First-principles data

| Crystal | Space group | Theory | Result |
|---|---|---|---|
| CdF6ScTl | Imma | HSE06 | calculated minimum direct band gap 6.22 eV; calculated electronic band gap Eg with SOC included 5.93 eV; calculated lowest direct bandgap including spin-orbit interaction 5.96 eV |
| TaPt9Zn2 | P4/mmm | r2SCAN | ε2^inter(0.5 eV) 32; ε2^inter(0.75 eV) 34; ε2^inter(1 eV) 43; ε2^inter(1.25 eV) 31; ε2^inter(1.5 eV) 29; ε2^inter(2 eV) 41 |